Calculated properties

DFT-r2SCAN predicts that a (001) film of PtCu2Al2 (about 13 Å thick ({110} on the underlying tetragonal axes), with Co for the outermost Cu) has a total magnetic moment per atom of 0.21 μB/atom.
DFT-PBEsol gives MgFeF<sub>4</sub> [Cmmm] a total magnetic moment per atom of 0.67 μB/atom.
DFT-PBEsol predicts that the (11-20) surface of CoPd [R-3m] (6.6 Å film) has a total magnetic moment per atom of 1.12 μB/atom.
DFT-PBEsol predicts that Co2FeSi [Fm-3m] has a total magnetic moment per atom of 1.32 μB/atom. When Co2FeSi (Fm-3m) is measured, the saturation moment per atom is 1.5 μB (L2_1 Heusler).
PW91 predicts that the Mo<sub>2</sub>Fe (001) surface [Fmmm] (19.3 Å thick film) has a total magnetic moment per atom of 0.76 μB/atom.
DFT (LDA) gives the (001) surface of B20 MnSi [P213] (6.7 Å film) a total magnetic moment per atom of 0.76 μB/atom.
rVV10 predicts that a two-dimensional structure of V<sub>2</sub>Cl<sub>2</sub>FBr<sub>3</sub> has a total magnetic moment per atom of 0.50 μB/atom.
DFT-HSE06 gives a (001) film of SnO2 (about 8 Å thick, with V for the outermost Sn) a total magnetic moment per atom of 0.13 μB/atom.
DFT (LDA) gives a two-dimensional structure of alpha-TiBr<sub>3</sub> (1-layer-thick film) a total magnetic moment per atom of 0.25 μB/atom.
DFT-PBE predicts that Mn6ZnGaN2 [Fm-3m] has a total magnetic moment per atom of 0.72 μB/atom.
DFT-PBEsol predicts that the Cu3Au-type MnPt<sub>3</sub> (111) surface (8.9 Å thick film) has a total magnetic moment per atom of 1.10 μB/atom.
DFT (LDA) gives a (110) thin film of RuNiSi<sub>2</sub> (approximately 8 Å thick, with V on the outermost Ru sites) a total magnetic moment per atom of 0.17 μB/atom.